r2SCAN with semicore states predicts that an O atom (bonded to 3 In and 1 Zn at 2.11 to 2.56 Å) in amorphous oxide with a metal composition of In:Ga:Zn = 3:1:2 (quenched sample no. 4, free of defects) (remark: such values missed their lab check; a learned potential made the glass) has a ¹⁷O quadrupolar coupling constant C_Q of 3.86 MHz.

DFT (r2SCAN) predicts that an In atom (with a share of the trapped electrons; neighbours O at 2.13, 2.20, 2.21 and 2.40 Å; nearest metal Ga at 2.66 Å; 1.93 Å from the defect) at an O vacancy (charge 0; the missing O was bonded to 1 In and 2 Ga; nearest metals Ga at 1.4 Å, In at 1.9 Å, Ga at 2.0 Å, In at 3.5 Å and In at 3.6 Å) in amorphous In-Ga-Zn oxide (In:Ga:Zn = 4:1:1) (remark: a learned potential made the glass) has a Δn_s in the atomic sphere relative to the same atom without the defect of 0.12.

PBE0-D3(BJ)/SMD//B3LYP-D4 gives the aqueous cleavage of the Si-Ge bond of Si(OH)3-GeH3 (a cluster model of SiGe) by OH⁻ (3 further explicit waters, etchant at 1 mol/L, associative path) (remark: this method missed its lab check) a Gibbs energy ΔG of the post-reactive complex relative to the reactants at infinite separation (25 °C) of -89.9 kJ/mol.

LAK on r2SCAN geometries predicts that a Zn atom (neighbours O at 1.97, 2.01, 2.03 and 2.10 Å; H at 1.83 Å; nearest metal Zn at 2.85 Å; 1.83 Å from the defect) at interstitial H (charge -1; as H on metal; nearest metals Zn at 1.8 Å, In at 1.9 Å, Zn at 2.4 Å, In at 3.3 Å and Zn at 3.4 Å) in amorphous oxide with a metal composition of In:Ga:Zn = 2:1:2 (remark: such values missed their lab check; a learned potential made the glass; usually not the lowest form at this charge) has a ⁶⁷Zn NQCC (C_Q) of 15.5 MHz and an asymmetry parameter η of the electric field gradient tensor of 0.60.

r2SCAN+rVV10//rev-vdW-DF2 predicts that the reaction 3 IrF6(g) + 19 SiH2I2(g) → Ir3Si5(s) + 9/2 SiF4(g) + 19/2 SiI4(g) + 19 H2(g) (remark: this method missed its lab check, putting depositions too far uphill) has a reaction energy without zero-point or thermal corrections of -48.27 eV, a Gibbs free energy of reaction at 200 °C and 1 bar partial pressure of each gas of -52.42 eV, a Gibbs free energy of reaction at 300 °C and 1 bar partial pressure of each gas of -53.18 eV and a Gibbs free energy of reaction at 400 °C and 1 bar partial pressure of each gas of -53.97 eV.

B3LYP-D4/C-PCM gives aqueous-phase Si–O bond scission in the SiO2 model cluster Si(OH)3-OSi(OH)3 by H2O with the assistance of F⁻ (3 additional explicit H₂O, etchant at 1 mol L⁻¹, associative reaction path) (remark: this method missed its lab check) a ΔG at 25 °C from the lower to the upper of the two points defining the ωB97M-V barrier of 86.2 kJ/mol.

hybrid DFT (HSE06) gives a manganese dopant on a carbon site in 4H-carborundum (space group P6_3mc) (4H, C(k) site, q = +2, 3 unpaired electrons, off-center Mn resembling an interstitial-vacancy pair) (remark: from a small supercell, whose images affect the defect strongly) a Mn–Si distance (4th nearest Si among the neighbors of Mn and of its original site) of 3.30 Å and a stretching constant k(Mn–Si) for the 4th nearest Si among atoms neighboring Mn or its starting site of -0.9 eV/Å².

DFT (PBEsol) gives P21/c-phase Hf0.5Zr0.5O2 with 6.25% of the cation sites taken by Gd and 3.12% of the anion sites taken by F (zero pressure, one Hf15Zr15Gd2O62F2 SQS) (remark: not checked against measurements) a relative energy with respect to the ferroelectric Pca2_1 phase of -46.8 meV per formula unit.

r2SCAN+rVV10 gives AbA/BcB/CaC/AcA-stacked 4-layer MoS2 (registry given bottom first, anions in caps) an a (fixed at the monolayer value) of 3.171 Å.

transition-state theory on optB88-vdW//r2SCAN+rVV10 gives tetrakis(ethylmethylamido)hafnium adsorbed on amorphous Si3N4 with 4.3 NH2 and 4.3 NH per nm² (2.33 nm² cell, gas at 10 Pa) (remark: not checked against measurements; one patch of a glass that a learned potential made; the slab has a lower form) a log10 θ_eq of the intact molecule at 250 °C, neglecting reactions of -5.2.

r2SCAN with half a core hole predicts that an O atom (neighbours Ga at 1.79 Å (which has 4 O), Zn at 1.93 Å (5 O), Zn at 1.94 Å (4 O)) in amorphous oxide with a metal composition of In:Ga:Zn = 1:3:2 (quenched sample no. 2, free of defects, convolved with a 1 eV broadening function, energies calibrated on the observed peak of ZnO) (remark: not checked against measurements; a learned potential made the glass) has a σ_peak (O K-edge absorption, 1st of 2 peaks) of 1.01 Mb and an absolute height of the 2nd of 2 peaks in the oxygen K-edge absorption spectrum of 1.19 Mb.

r2SCAN+rVV10 predicts that a vacuum-separated ZrO2 (010) slab containing 5 cation planes and constructed from the non-centrosymmetric orthorhombic structure (space group Pca2_1) (bulk P ∥ c, clean slab) (remark: not checked against measurements; it may have no barrier to the lower form; only metastable) has a polar displacement ratio u_mid/u_bulk (mid-film component along u_bulk) of 96 %, an absolute in-plane polar displacement of the cations with respect to the anions at mid-film of 0.276 Å and an out-of-plane polar displacement of cations relative to anions at the film centre (magnitude) of 0.019 Å.

r2SCAN+rVV10 gives tetragonal (P42/nmc) Hf0.5Zr0.5O2 with Al on 6.25% of the cation sites, Sc on 6.25% of the cation sites and compensating vacancies on 3.12% of the O sites (stress-free, one quasi-random Hf14Zr14Al2Sc2O62 cell) (remark: the tetragonal cell is distorted, and is tetragonal only on average; the cell is held, and may deform if free) a mean Z* of Al of 3.14 e, a mean Z* of Hf of 5.18 e, a mean Z* of Zr of 5.31 e, a mean Z* of Sc of 3.88 e and a mean Z* of O of -2.59 e.

r2SCAN+rVV10 gives SiH3Cl on clean TiN(100) (coverage 0.86 per nm², reacted: split into SiH3 (on N and Ti) and Cl (on Ti), 1 Si-Cl bond opened) (remark: this method missed its lab check; other products may be lower) a reactive adsorption energy relative to the gas-phase molecule (negative = exothermic) of -1.55 eV.

DFT (r2SCAN) predicts that w-AlN:Gd with Gd at 8.33% of cation sites ((0001) film, +3% biaxial strain, Al44Gd4N48 SQS cell, homogeneous polarization switching via the h-BN-like structure) has a half of the polarisation reversal 2P_s along the c-axis of 112.9 μC/cm².

ωB97M-V//ωB97X-D3(BJ) gives gaseous Pd(allyl)F (name: (allyl)fluoropalladium) a Pd 4d character of the orbital vacated on vertical ionization of 60 %, a F 2p character of the orbital vacated on vertical ionization of 23 %, a C 2p character of the orbital vacated on vertical ionization of 10 %, a proportion of the orbital losing an electron on vertical ionization that is not described by the free atoms' occupied shells of 5 % and a r.m.s. radius of the orbital that loses an electron on vertical ionisation of 1.4 Å.

vdW-DF2 gives hexafluorobutadiene adsorbed on bare RuAl(110) (molecular adsorption, coverage 1.00 nm⁻²) (remark: the same calculation in r2SCAN+rVV10 missed its lab check; at best metastable, as a reacted form is lower in r2SCAN+rVV10) an E_ad (negative values indicate attraction to the surface) of -1.36 eV.

DD-PBE0 gives H_i defect in amorphous In-Zn oxide, cation ratio In:Zn = 1:3 (153-atom supercell, sample 7) (remark: a learned potential made the glass; the activation energy is too high, to judge by measurements) a percolation barrier for migration, referenced to the deepest site, charge +1 of 1.41 eV.

B3LYP-D4/C-PCM gives the second transition state in the aqueous cleavage of the Ga-As bond of Ga(OH)2(H2O)-AsH2 (a cluster model of GaAs) by OH⁻ (no further explicit waters, etchant at 1 mol/L, hydrolysis; at this point: H transfer) an internuclear distance of the scissile Ga–As bond to the leaving group of 3.964 Å and an imaginary-mode frequency ν_i (magnitude) of 935 1/cm.

DFT (r2SCAN) predicts that O_i defect in amorphous In-Zn oxide, cation ratio In:Zn = 2:1 (site forming a peroxide O–O dimer in charge state 0, first O bound to In (2.11, 2.23 Å), second to Zn (1.97 Å) and In (2.20 Å), Fermi energy at the conduction band edge, with respect to ½O2) (remark: a learned potential made the glass; not checked against measurements, and a related check on crystals missed; one site in one model) has a formation energy in charge state 0 of 0.59 eV and a formation energy in charge state -2 of -0.03 eV.

transition-state theory on r2SCAN+rVV10 (no better than guessing on published processes) predicts that the initial uptake of dichlorobis(cyclopentadienyl)hafnium with no inhibitor on Pt(111) (clean) vs. a-SiO2 (4.1 OH nm⁻²) (precursor supplied at 10 Pa) (remark: this method missed its lab check on sticking probabilities; first steps on ideal surfaces, not a film's selectivity; one patch of a glass that a learned potential made; the reference surface relaxed to a lower form; the slab has a lower form; this approach missed its lab check on selectivity; uptake on Pt(111) may be too high; uptake on SiO2 may be too low) has a log10 of the Pt(111)/SiO2 uptake rate ratio at 250 °C of 3.0 and a log10 of the Pt(111)/SiO2 uptake rate ratio at 350 °C of 3.6.

scalar-relativistic ωB97M-V predicts that a pair of neutral As and Kr atoms in vacuum (lowest-lying state found, measured from the free-atom dissociation limit) (remark: not checked against measurements) has an interaction energy at a separation of 0.7 Å of 602.1 eV, an interaction energy at a separation of 0.8 Å of 358.2 eV, an interaction energy at a separation of 0.9 Å of 226.6 eV, an interaction energy at a separation of 1 Å of 149.6 eV, an interaction energy at a separation of 1.1 Å of 100.9 eV and an interaction energy at a separation of 1.2 Å of 68.56 eV.

ωB97M-V/SMD//B3LYP-D4 gives the aqueous GeF3-OGe(OH)3 + H3PO4 reaction (Ge–O cleavage, GeO2 cluster model) (3 additional explicit H₂O, etchant at 1 mol L⁻¹, associative reaction path) (remark: this method missed its lab check) a G(reactant complex) − G(separated reactants) at 25 °C of 14.8 kJ/mol, a relative free energy ΔG of the adduct IM1 at 25 °C (separated reactants taken as zero) of -31.7 kJ/mol, a ΔG of TS2 vs. separated reactants (Ge–O formation, 25 °C) of -12.8 kJ/mol, a free energy of intermediate 2 (an adduct) with respect to the isolated reactants at 25 °C of -59.0 kJ/mol, a G(TS3, 2 H transfers) − ΣG(isolated reactants) at 25 °C of -14.9 kJ/mol and a free energy of adduct intermediate IM3 with respect to the isolated reactants at 25 °C of -42.9 kJ/mol.

optB88-vdW//rev-vdW-DF2 gives the reaction CCHCH2CCCH2CH2CO* + O* → CCHCHCCCH2CH2CO* + OH* on the Ir(211) surface (remark: the same calculation in rev-vdW-DF2 missed its lab check) an energy barrier measured from the isolated adsorbed reactants of 1.38 eV.

DFT (r2SCAN) predicts that a Ga atom (neighbours O at 1.84, 1.85 and 1.87 Å; H at 1.65 Å; nearest metal Zn at 3.17 Å; 1.65 Å from the defect) at an O vacancy holding two H (charge +2; as one H on metal and a hydroxyl; the missing O was bonded to 1 In, 1 Ga and 2 Zn; nearest metals Ga at 1.8 Å, In at 2.1 Å, Zn at 2.4 Å, Zn at 2.5 Å and In at 3.5 Å) in amorphous InGaZnO4 (cooled at 270 K/ps) (remark: such values missed their lab check; a learned potential made the glass; the sign means little, as η is near 1) has a ⁷¹Ga quadrupole coupling C_Q (eQV_zz/h) of 9.9 MHz and an asymmetry parameter η of the electric field gradient tensor of 0.93.

ωB97M-V//ωB97X-D3(BJ) predicts that the dissociative attachment process e + SnF(NH2) → F⁻ + Sn(NH2) in the gas phase (remark: not checked against measurements) has a 0 K thermochemical threshold energy of 1.90 eV.

r2SCAN+rVV10//rev-vdW-DF2 predicts that COOH* → CO* + OH* on Si-terminated PtSi(011) (b < a < c) (remark: not checked against measurements) has a surface reaction energy ΔE, each adsorbate in its own cell of -0.95 eV.

DD-RSH-CAM predicts that a lanthanum dopant on an aluminum site in AlN (aluminium nitride) (remark: less sure for a partly filled d or f shell) has a (2+/1+) charge transition level above the VBM of 0.52 eV, a (2+/1+) charge transition level below the CBM of 5.88 eV, a (1+/0) charge transition level above the VBM of 1.21 eV and a donor ionization energy (1+/0) of 5.19 eV.

DFT (r2SCAN) gives interstitial C in the Σ9 (221)[1-10] symmetric tilt GB of CsCl-structure NiAl (0.74 nm² per solute atom) (remark: not checked against measurements; the cut leaves faces that lie above the crystal's plain ones) a Δ(2γ_int) per solute atom in the Rice-Wang model, solute at its most stable site on either fracture surface (negative = embrittling) of -1.40 eV, a ΔW_sep (solute at its lowest-energy fracture-surface site) of -0.30 J/m2 and a surface segregation energy from an interstitial site in bulk NiAl, solute at its most stable site on either fracture surface (negative if bound) of -2.55 eV.

r2SCAN with HSE06 band edges predicts that an arsenic dopant on a fluorine site in trigonal yttrium oxide fluoride (remark: a further charge may be stable) has a maximum stable charge state, q_max of 4 e and a q_min (lowest stable charge state) of -2 e.

HSE06 on r2SCAN geometries predicts that an extra Ru atom in amorphous Ga2O3 (charge +2, Fermi level at mid-gap, mean over cells' lowest sites) (remark: not checked against measurements; a learned potential made the glass; charge or spin leaves the guest in some cells; an electronic state is unsure) has a solution energy relative to an isolated Ru atom of -5.29 eV.

LAK ΔSCF on r2SCAN geometries gives an In atom (neighbours O at 2.09, 2.13, 2.18, 2.25 and 2.32 Å; nearest metal Zn at 3.34 Å; 2.73 Å from the defect) at an O vacancy (charge +2; the missing O was bonded to 4 In and 1 Zn; nearest metals Zn at 2.2 Å, In at 2.5 Å, In at 2.6 Å, In at 2.7 Å and In at 2.8 Å) in non-crystalline In-Zn oxide of metal composition In:Zn = 5:1 (remark: not checked against measurements; a learned potential made the glass; without the cell's charged background, about 0.2 eV higher per unit of positive charge) an In 3d BE shift vs. mean In BE of the defect-free film of 0.47 eV.